Simulation summary

Calculations on P incorporated on the C sublattice in trigonal Mo2NbCN2 (P3m1) (sublattice concentration 1/4) with PBE yield a cell length a of 2.954 Å, a unit-cell parameter c of 8.666 Å, an avg. dopant–NN distance (6 neighbors) of 2.338 Å and a volume change per atom of 3.500 %.
With WC, we obtain for a (110) film of CoSi2 (about 11 Å thick, with Cu for the outermost Si) an electronic DOS in a window of about ±0.2 eV centered on the Fermi energy of 0.544 states/eV per atom, a near-EF spin polarization of -4.65 % and a largest on-site spin moment of 0.469 Bohr magnetons.
Calculations on monoclinic Si2SeS3 (C2) with SevenNet-l3i5+D3(BJ) (machine-learned potential) yield a heat of formation of -0.66 eV per atom.
Calculations on the (010) surface of InGa3P2As2 (Cm) (6.0 Å film) with revPBE+D3(BJ) yield a CBM depth below vacuum of 4.57 eV.